Simulation summary

## otherwise H-passivated Si(111) surface, reaction I* + H* → HI(g) (recombinative desorption) at two neighbouring top atoms (Ge-I and Ge-H), 1.15 nm² cell
HSE06-D3(BJ)//r2SCAN+rVV10 results
remark: r2SCAN+rVV10 missed its lab check on barriers; no saddle was found
forward activation energy: 2.95 eV